We ran rev-vdW-DF2 on SiCl2SiCl3(ads) → SiCl3(ads) + SiCl2(ads) on C54-phase TiSi2(111) with Si termination and found that its r‡(Si–Si), breaking bond is 2.62 Å, its imaginary frequency of the transition state (magnitude, rigid slab) is 26 1/cm, its Q_ads^TS (Bader, net) is -0.62 e and its zero-point energy contribution to the forward activation barrier is -0.02 eV.